{"compound": "Fe5WSi4", "system": "(110)-cut slab, around 8 Å in thickness, indices relative to the ordered structure's axes", "method": "HSE06", "calculated energy gap [eV]": 0.00}
{"compound": "β1-trinickel silicide", "system": "Cd at the Ni position, site fraction 1/24", "method": "SevenNet-0 (machine-learned potential)", "substitutional energy [eV]": 1.74}
{"compound": "hexagonal Mg3Pd2Ag3", "space_group": "P-62m, No. 189", "system": "neutral Ag vacancy, 24-atom supercell, elemental reference states", "method": "MS-B86bl", "remark": "doubtful: it includes the strain energy of another functional's geometry", "formation energy E_f [eV]": 1.02}
{"compound": "tetragonal ordered Hf0.5Ti0.5CoCuAl", "space_group": "P-4m2, No. 115", "method": "r2SCAN", "lattice constant a [Å]": 4.216, "lattice parameter c [Å]": 6.011}
{"compound": "(110)-oriented tetragonal RuPtNi3Al5 surface", "space_group": "P4mm, No. 99", "system": "6.3 Å slab", "method": "HSE12", "D(E) averaged from about 0.2 eV below to about 0.2 eV above EF [states/eV per atom]": 0.337}
{"compound": "monoclinic Yb9Si13Ge2", "space_group": "Cm, No. 8", "system": "intermediate pair", "method": "r2SCAN", "closest separation of the Ge atom pair [Å]": 3.777}
{"compound": "monoclinic MoZr2N3", "space_group": "P21/m, No. 11", "method": "r2SCAN", "D(E) averaged from about 0.4 eV below to about 0.4 eV above EF [states/eV per atom]": 0.335, "Voigt–Reuss–Hill shear modulus [GPa]": 99.70, "Young's modulus E in the Hill approximation [GPa]": 265.6, "Voigt-Reuss-Hill Poisson ratio ν_VRH": 0.332, "aggregate compressional wave velocity VP [km/s]": 7.151, "transverse acoustic velocity vT in polycrystalline form [km/s]": 3.584}
{"compound": "MgLaPd2Al", "space_group": "P4/nmm", "system": "(100) surface, 8.5 Å film", "method": "r2SCAN+rVV10", "work function [eV]": 3.69}